DFT results

LaTaO4 in C2/c | r²SCAN | energy separation between the two highest valence bands 0.17 eV
B2 Co1 O6 Sr2 in C2/m | r2SCAN+U | B0 111 GPa
Ge2 Mg6 Sr1 in P4/mmm | r²SCAN | N(EF) 0.30 per eV per atom
Ga3 In6 Zn1 in P21/c | r²SCAN | Zn 3d partial density of states at the Fermi level per eV per Zn atom 0.011 | In 5s partial density of states at the Fermi level per eV per In atom 0.099 | In 5p partial density of states at the Fermi level per eV per In atom 0.28 | Ga 4s partial density of states at the Fermi level per eV per Ga atom 0.078 | Ga 4p partial density of states at the Fermi level per eV per Ga atom 0.29
Ag10 Ge4 O13 in P-1 | r2SCAN + SOC | bandgap (r2SCAN, SOC included) 0.27 eV
Ac1 Rh2 Sn1 in R-3m | r²SCAN | Ac 6d partial density of states at the Fermi level per eV per Ac atom 0.40 | Ac 5f partial density of states at the Fermi level per eV per Ac atom 0.087 | Rh 4d partial density of states at the Fermi level per eV per Rh atom 0.36 | Sn 5s partial density of states at the Fermi level per eV per Sn atom 0.020 | Sn 5p partial density of states at the Fermi level per eV per Sn atom 0.40
B1 Mn6 Si2 in P-62m | r²SCAN | Mn 3d partial density of states at the Fermi level per eV per Mn atom 0.50 | Si 3p partial density of states at the Fermi level per eV per Si atom 0.20 | B 2p partial density of states at the Fermi level per eV per B atom 0.16
Br6 K1 Na2 Y1 in R3 | r2SCAN+rVV10 | n-type DOS effective mass 16 m_0 | NC (300 K) 1.7e+21 cm⁻³ | E_CB2 − E_CB1 0.01 eV | effective hole mass 16 m_0 | DOS effective mass m*_DOS (holes) 22 m_0 | effective density of states in the valence band at 300 K 2.5e+21 cm⁻³
KLiThBr6 in P-31c | r2SCAN+rVV10 | E above hull 24 meV/atom | cohesive energy of the solid 3.89 eV atom⁻¹ | density ρ 4.05 g/cm^3 | E_form (SOC) -1.909 eV atom⁻¹
Sc4Ni2PtZn in R-3m | r²SCAN | ρλ along the worst axis 15.5 ×10⁻¹⁶ Ω m²
Ba4Cu in Cmce | r2SCAN+rVV10 (remark: metallic, and in good metals electrons carry most of the heat) | bulk modulus divided by modulus of rigidity 1.67 | compressional wave velocity 2.26 km s⁻¹ | transverse speed of sound 1.31 km s⁻¹ | average sound velocity 1.45 km s⁻¹ | ΘD 114 K | minimum lattice contribution to the thermal conductivity 0.19 W/(m·K)
As4 F18 Fe1 in P21/c | r2SCAN+U+rVV10 | conduction-band effective mass 5.10 m_0
Cl6 K1 Pu1 V1 in P-31c | r2SCAN+U+rVV10 | mean atomic volume 29.1 Å^3/atom
DyMo6S8 in R-3 | r²SCAN | Dy 5d partial density of states at the Fermi level per eV per Dy atom 0.13 | Mo 4d partial density of states at the Fermi level per eV per Mo atom 0.64 | S 3p partial density of states at the Fermi level per eV per S atom 0.17
Cr1 Ir1 Pt2 in P4/mmm | r²SCAN | number of 3d electrons per chromium atom in filled states 4.9 | EF-referenced center of mass of the occupied Cr 3d partial DOS -2.30 eV | number of 5d electrons per iridium atom in filled states 8.0 | EF-referenced center of mass of the occupied Ir 5d partial DOS -3.17 eV | number of 5d electrons per platinum atom in filled states 8.8 | EF-referenced center of mass of the occupied Pt 5d partial DOS -4.13 eV
Ag1 Ca1 Fe1 La1 O6 in Pc | r2SCAN+U | EFG tensor eigenvalue Vzz for La 7.82 ×10²¹ V/m² | asymmetry parameter of the electric field gradient at La 0.53 | magnitude of the La quadrupole coupling constant 39.0 MHz | highest nuclear quadrupole resonance frequency of lanthanum 8.11 MHz | EFG tensor eigenvalue Vzz for Fe -8.42 ×10²¹ V/m² | asymmetry parameter of the electric field gradient at Fe 0.39
Ag4 La1 Mg8 in I4/mmm | r²SCAN | ε2^inter(0.5 eV) 143 | ε2^inter(0.75 eV) 66 | ε2^inter(1 eV) 36 | ε2^inter(1.25 eV) 23 | ε2^inter(1.5 eV) 16 | ε2^inter(2 eV) 15
Cr1 Pa8 S17 in C2/m | r²SCAN | total DOS at the Fermi energy calculated with SOC 0.70 per eV per atom
BaLaAgTe2S in Cmcm | r2SCAN+rVV10 | EFG tensor eigenvalue Vzz for Ag -1.18 ×10²¹ V/m² | asymmetry parameter of the electric field gradient at Ag 0.76 | EFG tensor eigenvalue Vzz for Ba 1.08 ×10²¹ V/m² | asymmetry parameter of the electric field gradient at Ba 0.23 | magnitude of the Ba quadrupole coupling constant 6.17 MHz | highest nuclear quadrupole resonance frequency of barium 3.11 MHz
Al1 Cu1 Hg2 Se4 in I-4 | r2SCAN+rVV10 | conduction-band effective mass 0.04 m_0
Au3 Cu3 Pd2 in Immm | r²SCAN | N(EF) 0.39 per eV per atom
TaCrMn4 in F-43m | r²SCAN | net spin moment 0.00 Bohr magnetons per atom
Cr1 In2 Pt9 in P4/mmm | r²SCAN | formation enthalpy -0.40 eV atom⁻¹
Ag6 Pd1 Pt2 in C2/m | r²SCAN | ρλ along the worst axis 16.1 ×10⁻¹⁶ Ω m²
Bi2 La6 Sb1 Te3 in C2/m | r2SCAN+rVV10 | mean atomic volume 34.8 Å^3/atom
Ge2 Ir1 La1 Y1 in C2/m | r²SCAN | unscreened Drude plasma frequency ħω_p 2.74 eV | lowest of the three principal unscreened plasma energies 2.11 eV | lowest-energy plasmon 14.28 eV | αs (opaque sample) 52 % | luminous transmittance T_lum for a 10 nm thin film 33 % | spectral extent of optical hyperbolicity 0.00 eV
Al1 Mn1 Zr1 in Imma | r²SCAN | number of 4d electrons per zirconium atom in filled states 3.1 | EF-referenced center of mass of the occupied Zr 4d partial DOS -1.71 eV | number of 3d electrons per manganese atom in filled states 5.6 | EF-referenced center of mass of the occupied Mn 3d partial DOS -2.66 eV | number of 3p electrons per aluminum atom in filled states 2.6 | EF-referenced center of mass of the occupied Al 3p partial DOS -2.89 eV
Cs1 O12 P4 Sm1 in P21/c | r²SCAN (remark: 4f levels left out) | bandgap pressure coefficient αP 79.6 meV/GPa | calculated change in band gap per unit volumetric strain -4.65 eV | calculated derivative of the smallest direct gap with respect to ln V -4.73 eV | bulk modulus −V(∂P/∂V) 58.5 GPa
Er3Cu3Sb4 in I-43d | r²SCAN | bulk modulus divided by modulus of rigidity 1.52 | compressional wave velocity 4.18 km s⁻¹ | transverse speed of sound 2.48 km s⁻¹ | average sound velocity 2.74 km s⁻¹ | ΘD 294 K | minimum lattice contribution to the thermal conductivity 0.66 W/(m·K)
Cu2 Mg1 Pd6 in P42/mnm | r²SCAN | Pd 4d partial density of states at the Fermi level per eV per Pd atom 0.73 | Cu 3d partial density of states at the Fermi level per eV per Cu atom 0.26
In4 Pt3 Rh1 Sr2 in P-4m2 | r²SCAN | mean atomic volume 23.0 Å^3/atom
K2Mg2Be3F12 in P213 | r²SCAN | mean K Bader volume 20.9 Å³ | mean Mg Bader volume 4.4 Å³ | mean Be Bader volume 1.3 Å³ | mean F Bader volume 15.4 Å³